When Mn at the Ti position (Mn_Ti) in tetragonal STO (net spin 4 μB at charge -1 and 5 μB at charge -2) is calculated with HSE06 (remark: depends on the cell's size; may include a distortion of the host itself; from an extrapolated curve; such barriers missed their lab check, and real ones can be far lower), the non-radiative electron-capture barrier by Marcus theory, starting from charge state -1 is 0.09 eV, the classical hole capture barrier at charge -2 from the configuration coordinate diagram is 0.39 eV and the hole capture barrier from Marcus theory (initial charge state -2) is 0.36 eV.
When a defect pair of Al at the Si position and a N vacancy (Al_Si–V_N) in β-silicon nitride (on the N site with 3 Si neighbours at a mean 1.73 Å, net spin 0 μB at charge 0 and 1 μB at charge -1) is calculated with HISS (remark: such barriers missed their lab check, and real ones can be far lower), the non-radiative electron-capture barrier by Marcus theory, starting from charge state 0 is 0.34 eV and the hole capture barrier from Marcus theory (initial charge state -1) is 1.76 eV.
We ran HSE06 on C on O's site in HfO2 (space group Pca21) (on the O site with 4 Hf neighbours at a mean 2.18 Å, net spin 0 μB at charge +6 and 1 μB at charge +5, in a metastable form at charge +5) (remark: it has rearranged away from the named sites; one charge is never the lowest (negative U); an unsure charge correction; the carrier changes its orbital on the way; a lower structure may be missing; such barriers missed their lab check, and real ones can be far lower) and found that its non-radiative electron-capture barrier by Marcus theory, starting from charge state +6 is 0.12 eV, its classical hole capture barrier at charge +5 from the configuration coordinate diagram is 1.86 eV and its hole capture barrier from Marcus theory (initial charge state +5) is 2.03 eV.
When an O-vacancy complex (O_C–V_C) in cubic diamond (carbon) (net spin 2 μB at charge 0 and 3 μB at charge -1) is calculated with DD-r2SCAN (remark: the spin is unsure; other motions may carry the capture; the carrier changes its orbital on the way; such barriers missed their lab check, and real ones can be far lower), the non-radiative electron-capture barrier by Marcus theory, starting from charge state 0 is 0.43 eV and the hole capture barrier from Marcus theory (initial charge state -1) is 0.58 eV.